{"compound": "the reaction HCOOH* → CHOH* + O* on Mo(110) precovered with 2.3 (EtCp) per nm²", "system": "1.75 nm² cell", "method": "rev-vdW-DF2", "remark": "not checked against measurements", "reaction energy (each species adsorbed separately) [eV]": -1.15}
{"compound": "reaction SiH4* → SiH3* + H* on Si-terminated C54-TiSi2(111) precovered with 3.9 (Cp) per nm²", "system": "cell cross-section 1.82 nm^2", "method": "RPBE//rev-vdW-DF2", "remark": "the layer has a lower arrangement that the search missed; the saddle has no imaginary mode on a rigid slab; the barrier may be too low, as DFT didn't follow the whole path", "energy of the transition state relative to the gas-phase reactant [eV]": 1.75}
{"compound": "amorphous Si3N4 surface terminated with 4.3 NH2 and 4.3 NH per nm²", "system": "etch step (*N)2(*NH)Si(NH2) + HF(g) + NH3(g) → (*N)(*NH)SiF(NH2) + *NH + NH3(g) (HF breaking the Si-N back bond (to *N), with NH3 as the proton's relay), Si site with initial Si-N bond lengths of 1.71, 1.71, 1.81 and 1.85 Å, cleavage of the 1.81 Å bond, 1.16 nm² surface cell", "method": "r2SCAN+rVV10", "remark": "not checked against measurements; its edge-sharing tetrahedra may be unusually reactive; one patch of a glass that a learned potential made; one site of one small amorphous model; the surface is metastable, as it has a lower form", "reaction energy (from the separated reactants to the separated products) [eV]": -0.05, "reaction energy (from the separated reactants to the adsorbed products, before desorption) [eV]": -0.62}
{"compound": "bilayer of H-WSeTe (Se-W-Te from the bottom) midway between AbA BaB and AbA CbC stacking", "system": "bottom-up stacking notation, uppercase anions", "method": "DFT (LDA)", "remark": "not checked against measurements", "energy relative to AbA BaB stacking [meV per unit cell]": 41.90, "interlayer spacing between the facing atomic planes [Å]": 3.393, "electrostatic potential step (vacuum above minus below) [mV]": 1219.2}
{"compound": "ZnTe", "space_group": "F-43m", "system": "Mg on Zn's site, neutral", "method": "HSE06 (partly with r2SCAN force constants) + T-matrix and Boltzmann transport", "remark": "the same calculation in r2SCAN missed its lab check; the change in the bonds probably reaches beyond the atoms calculated", "threshold defect concentration (lowering the lattice thermal conductivity at 300 K by 10%) [cm⁻³]": 9.9e+19}
{"compound": "amorphous In-Zn-O with In:Zn = 1:2", "system": "O atom (bonded to 1 In and 3 Zn; 2.93 Å from the defect) at an O vacancy holding one H (charge +1; as H on metal; the missing O was bonded to 2 In and 2 Zn; nearest metals Zn at 1.9 Å, In at 2.1 Å, In at 2.2 Å, Zn at 2.7 Å and Zn at 3.4 Å)", "method": "DFT (r2SCAN)", "remark": "not checked against measurements; a learned potential made the glass; includes a lasting rearrangement of the glass; without the cell's charged background, about 0.2 eV higher per unit of positive charge; with the core hole its sign may differ", "initial-state O 1s binding-energy shift (relative to its element's mean in the defect-free film) [eV]": -0.14, "initial-state O 1s binding-energy shift (relative to the same atom without the defect) [eV]": -0.07}
{"compound": "amorphous In-Ga-O with In:Ga = 1:2", "system": "O atom (neighbours Ga at 1.80 Å (which has 3 O), Ga at 1.89 Å (4 O); 1.94 Å from the defect) at an O vacancy with one H 3.7 Å away (charge 0; as H on metal; the missing O was bonded to 3 Ga; the metals nearest to the vacant site are Ga at 1.8 Å, Ga at 1.9 Å, In at 2.7 Å, Ga at 2.9 Å and Ga at 3.8 Å)", "method": "HSE06 on r2SCAN geometries", "remark": "not checked against measurements; a learned potential made the glass; this form is never the stable one in HSE06", "isotropic ¹⁷O hyperfine coupling [MHz]": -92.0, "principal ¹⁷O hyperfine value (smallest in size) [MHz]": -82.0, "principal ¹⁷O hyperfine value (middle in size) [MHz]": -83.0, "principal ¹⁷O hyperfine value (largest in size) [MHz]": -112}
{"compound": "the reaction HCHO* → HCO* + H* on Rh(111) precovered with 1.9 acac per nm²", "system": "1.57 nm² cell, acac: acetylacetonate", "method": "optB88-vdW//rev-vdW-DF2", "remark": "the same calculation in rev-vdW-DF2 missed its lab check on clean surfaces' barriers", "activation barrier from the adsorbed reactant [eV]": 0.22, "reverse activation barrier from the separately adsorbed products [eV]": 0.51}
{"compound": "bare WC(0001), ending in W", "system": "ordered monolayer of the carboxylic acid C7H6O2 (R-COOH → RCOO* + ½ H2, R = phenyl), 4.55 molecules per nm², 2 per cell", "method": "rev-vdW-DF2", "remark": "this kind of calculation missed its lab check", "monolayer thickness (from the uncoated surface's top atom to the molecules', not counting H) [Å]": 6.9}
{"compound": "indium gallium zinc oxide InGaZnO4", "space_group": "P2/m, no. 10", "system": "Au_Ga center, Ga and Zn ordered in rows, charge -1, spin 1/2, about Cs symmetry, nucleus: O with 1 Ga at 1.82 Å, 2 Zn at 1.92 to 2.12 Å and 1 Au at 2.26 Å, 2.26 Å from the atom with the most spin, mean of 2 alike", "method": "hybrid DFT (HSE06)", "isotropic ¹⁷O hyperfine coupling a [MHz]": -50.4, "axial ¹⁷O hyperfine coupling b (A∥ = a + 2b) [MHz]": -16.3, "quadrupole coupling eQVzz/h of ¹⁷O [MHz]": 3.30, "field-gradient asymmetry η": 0.60, "net spin on the atom (in its Voronoi cell) [electrons]": 0.094, "net s spin on the atom (in its PAW sphere) [electrons]": 0.006}
{"compound": "a 5-atom Co cluster on bare rutile TiO2(110)", "system": "unreacted with the surface", "method": "r2SCAN+rVV10", "remark": "this method missed its lab check; depends on the slab's thickness", "energy of the heaped or upright form less the flat-lying form [eV]": -0.12}
{"compound": "P42/nmc tetragonal HfO2 containing 3.12% scandium and 3.12% vanadium on the metal sites", "system": "fully relaxed, single Hf30ScVO64 SQS", "method": "DFT (r2SCAN)", "remark": "the same calculation in r2SCAN+rVV10 missed its lab check; the tetragonal cell has distorted in this method", "energy relative to the polar Pca21 phase [meV per formula unit]": 43.9}
{"compound": "zinc-blende BN", "system": "Cr_B center, charge -2, spin 5/2, about Td symmetry, nucleus: Cr with 4 N at 1.88 Å, part of the defect and with the most spin", "method": "hybrid DFT (HSE06)", "remark": "transition-metal guests' couplings missed their lab check; the orbital term is left out, and may be large", "isotropic ⁵³Cr hyperfine coupling a [MHz]": 13.7, "axial ⁵³Cr hyperfine coupling b (A∥ = a + 2b) [MHz]": 0.00}
{"compound": "bare Cu(111) slab", "system": "W atom (bonded to 5 Cl, and to 3 Cu of the surface) of intact adsorbed WCl5, surface concentration Γ = 1.14 nm⁻²", "method": "RPBE ΔSCF on r2SCAN+rVV10 geometries", "remark": "not checked against measurements; may be in another magnetic state; less sure for a transition metal in a compound", "core-level W 4f7/2 binding-energy shift (relative to W bonded to 6 F in gaseous WF6, after adding the adsorbate-free surface's work function) [eV]": -8.95}
{"compound": "five-coordinate site of α-AlF3(01-12)", "system": "ligand transfer F* + AlCl(CH3)2 → Cl* + AlF(CH3)2, which hands Cl to a top Al atom (originally bonded to 5 F), 1.92 nm^2 surface supercell", "method": "r2SCAN+rVV10", "remark": "this method missed its lab check on barriers; a lower path may exist; no saddle was found; the ligand ends on another atom", "activation barrier (from the adsorbed state) [eV]": 2.36}
{"compound": "aqueous-phase rupture of the Ge–N linkage in GeF3-NHGe(OH)3, a molecular model of surface-oxidised germanium nitride, by water alone", "system": "in neat water with 3 additional explicit waters, associative route", "method": "ωB97M-V/SMD//B3LYP-D4", "remark": "this method missed its lab check; in ωB97M-V/SMD it lies below a neighboring minimum, so is no barrier from that side", "Gibbs energy of the second transition state relative to the separated reactants (H transfer, 25 °C) [kJ/mol]": -22.7}
{"compound": "a-ZrF4", "system": "top Zr atom (originally bonded to 6 F) carrying 1 Br (the surface has 1 F fewer), 1.39 nm^2 surface supercell", "method": "r2SCAN+rVV10", "remark": "one site of one small amorphous model", "Bader charge of the Zr atom [e]": 2.75, "outward displacement of the Zr atom [Å]": 0.00, "length of the Zr atom's shortest bond to the surface [Å]": 2.02, "number of the Zr atom's remaining bonds to the surface": 5}
{"compound": "amorphous 3:2:1 indium-gallium-zinc oxide", "system": "O atom (bonded to 2 In and 1 Ga; 3.12 Å from the defect) at an O vacancy holding one H (charge -1; as H on metal; the missing O was bonded to 2 In and 2 Ga; nearest metals Ga at 1.6 Å, Ga at 1.7 Å, In at 2.5 Å, In at 2.9 Å and In at 3.5 Å)", "method": "LAK on r2SCAN geometries", "remark": "such values missed their lab check; a learned potential made the glass; metals trap two of the electrons, and in HSE06 such forms are almost never as stable as charge +1; includes a lasting rearrangement of the glass", "quadrupole coupling C_Q of ¹⁷O [MHz]": 4.86}
{"compound": "TaB2", "space_group": "P6/mmm", "system": "Mn migration by the interstitial mechanism", "method": "DFT (r2SCAN)", "magnetic moment of Mn (in the lowest state) [μB]": 0, "relaxation volume (in the lowest state) [Å³]": 18.7, "shortest Mn-B distance (in the lowest state) [Å]": 1.91}
{"compound": "hafnium zirconium oxide HfZrO4", "space_group": "Pc, no. 7", "system": "Si_Hf–Mg_Hf pair, polar orthorhombic phase, alternating Hf and Zr (001) layers, charge state -2, C1 symmetry", "method": "HSE06 at r2SCAN's lattice", "mean distance from Si to 3 O neighbours (for the defect's Si) [Å]": 1.630}
{"compound": "Pca2₁ Hf0.5Zr0.5O2 with 6.25% Tb on cation sites, compensated by vacancies on 1.56% of O sites", "system": "fully relaxed, single Hf15Zr15Tb2O63 SQS", "method": "r2SCAN+rVV10", "mean Born effective charge of Tb [e]": 4.01, "mean Born effective charge of Hf [e]": 5.22, "mean Born effective charge of Zr [e]": 5.29, "mean Born effective charge of O [e]": -2.63}
{"compound": "O_i close to the Ge(001)–Al2O3 boundary", "system": "1.5 Å into the Ge from interface 2, the lower (001) face of Ge against Al2O3, bonded to 2 Ge at charge 0, bonded to 1 Al + 2 Ge at charge -2, Fermi level at the VBM of Ge, against O2 molecules", "method": "DFT (r2SCAN)", "remark": "one site in one model; not converged with the cell's size; not checked against measurements", "formation energy (charge 0) [eV]": -2.48, "formation energy (charge -1) [eV]": -1.54}
{"compound": "yttrium aluminum garnet (Y3Al5O12)", "system": "Bi dopant on an Al site, Wyckoff 16a site, 6-fold coordinated by O, mean neighbour distance 1.92 Å", "method": "hybrid DFT (HSE06)", "remark": "spin-orbit coupling matters here, and is left out; the host's gap may be too narrow", "transition level above valence band (+2/0) [eV]": 2.50, "transition level below conduction band (+2/0) [eV]": 3.78}
{"compound": "O-deficient site (V_O) with 2 H added, close to the a-Hf0.5Zr0.5O2/a-SiO2 interface", "system": "d_int = 1.2 Å (in a-Hf0.5Zr0.5O2, from interface #1)", "method": "TASK", "remark": "one site in one model; shallow levels aren't counted; the passivant doesn't stay bonded at the defect; a nearby site is lower; a lower state of another sort isn't counted; its depth differs with its charge", "stable charge with the Fermi level at the VBM of amorphous Hf0.5Zr0.5O2 [e]": 4, "stable charge with the Fermi level at the CBM of amorphous Hf0.5Zr0.5O2 [e]": 2}
{"compound": "reaction Si2Cl6* → 2 SiCl3* on Si-terminated tetragonal MoSi2(112) precovered with 1.8 C6H6 per nm²", "system": "cell cross-section 1.65 nm^2", "method": "r2SCAN+rVV10//rev-vdW-DF2", "remark": "the same calculation in rev-vdW-DF2 missed its lab check on clean surfaces' barriers; the clean surface's value is doubtful; only an estimate, as no saddle converged; the clean surface's cell may differ in width; further bonds break past the saddle", "energy of the transition state less that on the clean surface, both relative to the gas [eV]": 0.53}
{"compound": "RuAl", "space_group": "Pm-3m", "system": "La migration by the vacancy mechanism, starting from La on Ru's site and a vacancy of Ru, whose lowest pair has La moved to Al's site", "method": "optB86b-vdW on r2SCAN geometries", "remark": "not checked against measurements; the host rearranges differently round the pair and the lone vacancy", "solute-vacancy binding energy (positive if they attract) [eV]": 0.83}
{"compound": "antiparallel bilayer of CdI2-type ZnBr2 on ZrS2 sliding from AbC AcB to AbC BaC stacking", "system": "stacking listed bottom to top, anions in uppercase, layers strained to a common in-plane lattice constant", "method": "DFT (LDA)", "remark": "not checked against measurements", "peak interlayer shear stress (out of AbC AcB stacking) [MPa]": 351}
{"compound": "bixbyite O3Y2", "system": "Co_Y center, Y sublattice position coordinated by 6 O atoms, mean separation 2.28 Å, total spin magnetization 5 μB (charge state +3), 6 μB (charge state +2)", "method": "DFT (r2SCAN)", "remark": "the same atoms are lower as another defect; may be a broken-symmetry spin state; the spin is unsure; one charge would lose its carrier to a band; the host also self-traps holes; from an extrapolated curve; such barriers missed their lab check, and real ones can be far lower", "classical capture barrier from the configuration-coordinate curves (hole capture at charge +2) [eV]": 0.45, "Marcus capture barrier (hole capture at charge +2) [eV]": 0.43}
{"compound": "4H-SiC(0001), with one OH on each top Si atom", "system": "ordered monolayer of the silanetriol C7H10O3Si (O-H* + R-Si(OH)3 → O-Si(OH)2R* + H2O, R = benzyl)", "method": "optB88-vdW on rev-vdW-DF2 geometries", "remark": "this kind of calculation missed its lab check; on the hexagonally stacked one of this polytype's two terraces; the silanes aren't cross-linked", "packing density with the lowest energy per molecule (out of 3.49, 4.07 and 4.88) [molecules/nm²]": 3.49}
{"compound": "surface-fluorinated monoclinic HfO2(001) bearing 7.6 bridging fluorine atoms per square nanometer", "system": "intact adsorbed SiMe3(NMe2), surface concentration Γ = 0.95 nm⁻²", "method": "r2SCAN on r2SCAN+rVV10 geometries", "remark": "one of several forms of this termination; the surface is metastable, as it has a lower form", "shift of the vacuum level by the adsorbate (relative to the adsorbate-free surface) [eV]": -0.97}
{"compound": "HfO2 in the orthorhombic Pbcn structure with 6.25% Nd on the cation sublattice and 1.56% charge-compensating vacancies on the O sublattice", "system": "epitaxially strained to the (111) plane of the polar phase at +2% biaxial strain, in its own lowest-energy orientation, single Hf30Nd2O63 SQS", "method": "r2SCAN+rVV10", "effective coordination number of Nd": 6.4, "mean bond length of Nd [Å]": 2.365, "effective coordination number of Hf": 5.8, "mean bond length of Hf [Å]": 2.095, "effective coordination number of O": 2.9, "mean bond length of O [Å]": 2.104}
{"compound": "amorphous SiOCN with 11% H (modelled as Si40O40N18C10H14)", "system": "reaction Si-C + HBr → Si-Br + H-C of one molecule with one Si-C bond, at one 1.88 Å bond picked as typical, with the attacked Si bonded to 2 O, 1 N and 1 C, and the leaving C to 2 H and 2 Si at angles of 106°, 106° and 129° to the bond", "method": "transition-state theory on r2SCAN+rVV10", "remark": "not checked against measurements; the glass is a bond-switching model; may be several orders of magnitude too high; rough, as the saddle's unstable mode wasn't resolved; no tunnelling or back reaction", "log10 of the rate constant in s⁻¹ (once the molecule is beside the bond, 25 °C)": -24.3, "log10 of the rate per bond in s⁻¹ (in equilibrium with the gas at 1 bar, 25 °C)": -24.3}